Calculated properties

| Crystal | Space group | Functional | Lattice constant a [Å] | Lattice constant b [Å] | Lattice constant c [Å] |
|---|---|---|---|---|---|
| MgCd₂Zn₃O₆ | C222 | DFT-PBE | 4.792 | 14.32 | 4.790 |